Simulation summary

Task: estimate the r2SCAN meta-GGA result for CaAu2AlSi in I-4m2.
Answer: reflection dip wavelength λ_dip 430 nm and reflectance R(λ_dip) 47 %

Task: estimate the r2SCAN meta-GGA result for HfNiZnAl in F-43m.
Answer: reflection dip wavelength λ_dip 500 nm and reflectance R(λ_dip) 39 %

Task: estimate the r2SCAN meta-GGA result for TiV2Ru in Immm.
Answer: reflection dip wavelength λ_dip 400 nm and reflectance R(λ_dip) 58 %

Q: What does r2SCAN meta-GGA give for Cu2ZnSnSe3S in Cm?
A: The reflection dip wavelength λ_dip is 460 nm and the reflectance R(λ_dip) is 24 %.

Task: estimate the r2SCAN meta-GGA result for ScAl2Si in I4/mmm.
Answer: reflection dip wavelength λ_dip 620 nm and reflectance R(λ_dip) 58 %

Task: estimate the r2SCAN meta-GGA result for HfVRh4Zn2 in P4/mmm.
Answer: reflection dip wavelength λ_dip 610 nm and reflectance R(λ_dip) 48 %

Task: estimate the r2SCAN meta-GGA result for L21 ScCu2In.
Answer: reflection dip wavelength λ_dip 440 nm and reflectance R(λ_dip) 32 %

Task: estimate the r2SCAN meta-GGA result for Li2AgSn2 in I41/amd.
Answer: reflection dip wavelength λ_dip 550 nm and reflectance R(λ_dip) 33 %

Task: estimate the r2SCAN meta-GGA result for AgS in P63/mmc.
Answer: reflection dip wavelength λ_dip 530 nm and reflectance R(λ_dip) 9 %

Q: What does r2SCAN meta-GGA give for Sc3Ru2Si3 in Cmcm?
A: The reflection dip wavelength λ_dip is 580 nm and the reflectance R(λ_dip) is 43 %.

Task: estimate the r2SCAN meta-GGA result for ScPt8 in I4/mmm.
Answer: reflection dip wavelength λ_dip 420 nm and reflectance R(λ_dip) 54 %

Task: estimate the r2SCAN meta-GGA result for ScAu in Pm-3m.
Answer: reflection dip wavelength λ_dip 510 nm and reflectance R(λ_dip) 23 %